DFT results

Compound & Symmetry & Theory & Density of states N(E) averaged over approximately E$_{F}$ ± 0.2 eV [states/eV per atom] \\
\hline
tetragonal Ge$_{2}$LaNiRu & P4/nmm, No. 129 & vdW-DF & 0.554 \\